Calculated properties

| crystal | symmetry | case | method | ionization potential [eV] |
|---|---|---|---|---|
| 1T-platinum diselenide | No. 164 | nanosheet, number of layers: 1 | LDA | 5.90 |